DFT-r2SCAN predicts that RhHfGe (P-62m) (under biaxial strain of -1% in the (0001) plane) has a volume per atom of 16.1 Å³/atom.

DFT-PBE gives Co3NiSi8 (Pmmm) (+1% uniaxial strain along [001]) a length of lattice vector a of 3.795 Å, a unit-cell edge length b of 5.346 Å, a c-axis length of 7.653 Å, a mass density of 4.921 g/cm3, a mean nearest-neighbor separation of 2.316 Å and a min. Co–1NN distance of 2.310 Å.

PET-OMat-S (machine-learned potential) predicts that MnCdS2 (Cm) has a formation enthalpy of -0.60 eV per atom.

revPBE gives TaK2Cl6 (Fm-3m) a N(E) within ~0.2 eV of EF of 0.804 states/eV per atom.

DFT (LDA) gives AlGaSe2Te (R3m) a N(E) within ~0.2 eV of EF of 0.261 states/eV per atom.

DFT-PBE gives HfSi2C2Sn (Imm2) a N(E) within ~0.2 eV of EF of 0.193 states/eV per atom.

DFT-PBEsol predicts that MgCdTe2 (P-4m2) (+2.4% uniaxial strain along [001]) has a length of lattice vector a of 4.539 Å, a c-axis length of 6.591 Å, a mass density of 4.792 g/cm3, a mean nearest-neighbor separation of 2.798 Å, a min. Cd–1NN distance of 2.818 Å and a longest Cd–X distance (X = first-shell neighbor) of 2.818 Å.

MACE-MPA-0 (machine-learned potential) gives InPt5P (P4/mmm) (under biaxial strain of -0.75% in the (001) plane) a total energy per atom referenced to zero strain of 1.670 meV per atom and an average in-plane normal stress (+ tensile, − compressive) of -2.269 GPa.

Stillinger-Weber (force field) gives zinc-blende ZnS (F-43m) (+0.5% biaxial strain in the (111) plane) a total energy per atom referenced to zero strain of 0.295 meV per atom and an average in-plane normal stress (+ tensile, − compressive) of 0.472 GPa.

DFT-r2SCAN gives Si5C3Ge2 (I-4m2) (+3% biaxial strain in the (001) plane) a volume per atom of 14.4 Å³/atom.

MACE-MPA-0 (machine-learned potential) gives PtPdCo2 (P21/m) a lowest optical phonon frequency at Γ (imaginary shown as negative) of 67.74 1/cm.

DFT-PBEsol gives MgSnTe2 (R-3m) (external pressure of 3 GPa) (remark: doubtful) a N(E) within ~0.2 eV of EF of 0.068 states/eV per atom.